the Al vacancy on Al-terminated D513 Ni2Al3(10-10) (bulk-truncated surface, most stable termination) was studied in r2SCAN (remark: this method missed its lab check on pure metals' adatoms), where its migration barrier parallel to [010] equals 1.54 eV, its sum of formation and migration energies for diffusion along [010], stoichiometric composition at 300 °C equals 2.43 eV, its migration barrier across [010] equals 2.15 eV and its Q_⊥ (E_f + E_m) for diffusion perpendicular to [010], stoichiometric crystal at 300 °C equals 3.05 eV.